At the SCAN level, ScInAl4N6 (space group Cm, #8) (remark: doubtful: it includes the strain energy of another functional's geometry) shows a ΔE_mix vs. Cm ScAl2N3 and Cm InAl2N3 of 0.413 meV/atom.